Crystal, Symmetry, Case, Functional, Density [g/cm³], Cohesive energy [eV/atom]
orthorhombic SrV2O6, "Cmc21, no. 36", spin polarization neglected, r²SCAN+rVV10, 4.31, 6.04